Calculated properties

| crystal | case | functional | remark | site-projected s spin magnetisation (PAW sphere) [electrons] | p-orbital spin population in the atom's PAW sphere [electrons] |
|---|---|---|---|---|---|
| a-InGaZnO4 model prepared by cooling at 3 K/ps | O atom (neighbours Zn at 2.05 Å (which has 5 O), In at 2.10 Å (5 O), Zn at 2.14 Å (6 O), In at 2.45 Å (5 O); 2.91 Å from the defect) at an O vacancy (charge +1; the missing O was bonded to 3 In; nearest metals In at 1.8 Å, In at 2.3 Å, In at 2.4 Å, Ga at 2.9 Å and Ga at 3.5 Å) | r²SCAN | a learned potential made the glass; it may ionize in a larger cell; this form is never the stable one in HSE06 | 0.010 | 0.072 |